Simulation summary

HSE06 run on periclase (magnesia), Sc_Mg–Al_Mg center, charge +1, spin 1/2, about C2v symmetry, nucleus: Mg with 6 O at 2.08 to 2.35 Å, 2.99 Å from the atom with the most spin, mean of 2 alike (remark: the isotropic part lacks core polarization) finished: ²⁵Mg HFC principal component Aii (smallest in magnitude) = -3.07 MHz, ²⁵Mg A-tensor eigenvalue ranked second by absolute value = -3.07 MHz, magnesium-25 hyperfine interaction along the principal axis of strongest coupling = -4.50 MHz